Calculated properties

compound; symmetry; system; method; remark; result
alpha-ZrSi; Pnma; dilute P solute; DFT-r2SCAN; "it replaces Si; with a chemical potential of -1.24 eV for the replaced atom"; impurity solution energy relative to its pure element -1.62 eV
tetragonal AgInGeTe4; #82; indium-on-silver antisite; DFT-HSE06; further charges may be stable; "(2+/0) CTL above the VBM 0.97 eV; (2+/0) CTL below the CBM 0.37 eV"
rhombohedral Li4SrP2; #166; vanadium-on-lithium substitution, site 6c at 0 0 0.14; r2SCAN with HSE06 band edges; -; "number of unpaired electrons in the +2 charge state 2; number of unpaired electrons in the +1 charge state 3; number of unpaired electrons in the 0 charge state 4; number of unpaired electrons in the -1 charge state 5"
trigonal TlAcI; #164; -; r2SCAN+rVV10; -; atomic volume 40 Å³/atom